Calculated properties

Calculations on Zr2MoC in No. 187 with PBEsol yield a formation energy of -0.25 eV/atom.
With r2SCAN, we obtain for NbSi4C5 in Imm2 (remark: without LO-TO splitting) a highest-frequency Γ mode without LO–TO splitting of 870 cm^-1.
Calculations on YSbO3 in R3m with PBEsol yield a ΘD (elastic) of 286.0 K.
Calculations on In4AlPSb4 in No. 119 with PET-OMAD-S (machine-learned potential) yield a formation energy of -0.08 eV/atom.